Computed values

When tetragonal Pb3GeSe4 (P4/mmm) is calculated with PET-OMat-S (machine-learned potential), the E_f is -0.44 eV atom⁻¹.
When MoPd (Pmma) is calculated with rMS-RPBEl, the E_f is -0.04 eV atom⁻¹.
When monoclinic ordered Ga0.25Sc0.75N (C2/m) is calculated with HSE06, the E_f is -1.55 eV atom⁻¹.
When monoclinic ordered Pb2AsCl0.5Br0.5 (P2/m) is calculated with HSE06, the E_f is -0.48 eV atom⁻¹.